First-principles data

At the SevenNet-l3i5 (machine-learned potential) level, the ordered Hg$_{0.4}$Zn$_{0.6}$Te(010) surface (Cm) (thickness t = 6.6 Å) shows a surface formation energy of 0.17 J m⁻².